| Formula | Symmetry | System | Method | Remark | Result |
|---|---|---|---|---|---|
| Nb₄N₃ | No. 139 | Cd interstitial migration | RPBE on r2SCAN geometries | not checked against measurements | migration barrier within the (001) plane 2.83 eV; upper-bound activation energy for migration in three dimensions 3.75 eV; formation energy of the highest transition state for Cd migration, referenced to bulk Cd 9.84 eV |
| HfN | No. 225 | vacancy-assisted Fe migration, substitutional on the Hf site, paired with V_Hf | RPBE on r2SCAN geometries | not checked against measurements; activation energies built on it missed their lab check | Em (3D) 2.81 eV; highest transition-state energy among the impurity hops, referenced to the ground-state impurity–vacancy complex 2.81 eV |